Computed values

1. hexagonal ordered W0.5Mo0.5S2 [P-6m2, no. 187]: PBE+D3(BJ) a 3.152 Å, lattice parameter c 12.12 Å, volumetric mass density 6.500 g/cm³, mean nearest-neighbor separation 2.404 Å, minimum distance from W to its nearest neighbors 2.407 Å, longest W–X distance (X = first-shell neighbor) 2.407 Å
2. PdPtS2 [R3m]: optB88-vdW density of states within about 0.2 eV of the Fermi energy 0.585 states/eV per atom, mean carrier speed at the Fermi energy 5.498 10⁵ m/s, modulus of rigidity (Hill average) 26.05 GPa, isotropic Young's modulus in the Voigt–Reuss–Hill (VRH) scheme 68.92 GPa, single-crystal elastic constant C11 128.8 GPa, single-crystal elastic constant C12 68.97 GPa
3. monoclinic Al1 B4 P5 [Cm, no. 8]: PET-OMAD-S (machine-learned potential) (remark: doubtful: the cell isn't fully relaxed) bulk modulus 140 GPa
4. rhombohedral As1 C1 Hf2 [R-3m, no. 166]: GGA-PBE cell volume per atom 16.0 Å³/atom
5. tetragonal Na3 Nb1 O8 [I-42m, no. 121]: GGA-PBEsol formation energy per atom -1.37 eV/atom
6. monoclinic ordered In0.875Ga0.125As [Pm, no. 6], biaxial ε_∥ = -2.25%, (001) plane: DFT-LDA cell volume per atom 26.0 Å³/atom
7. Si5C4Ge [P3m1], at 12 GPa: GFN1-xTB (tight binding) (remark: doubtful: it relaxed to a cell whose proportions differ from the given one's by over 8%) calculated bandgap energy 0.00 eV
8. monoclinic AgCrO2 (silver chromium dioxide) [C2/m, no. 12], cell parameters taken from NaCrO2: rSCAN hole effective mass (harmonic mean over directions) 2.277 m_e, largest local magnetic moment (spin contribution) 2.808 μB